DFT results

sodium chloride (NaCl) (Fm-3m, No. 225), tensile loading in the [100] direction, uniaxial stress state; r2SCAN; separation of the sodium–chlorine neighbours most extended by the load at 8.8% applied tensile strain 3.043 Å; separation of the sodium–chlorine neighbours most extended by the load at 9.4% applied tensile strain 3.061 Å; separation of the sodium–chlorine neighbours most extended by the load at 10% applied tensile strain 3.078 Å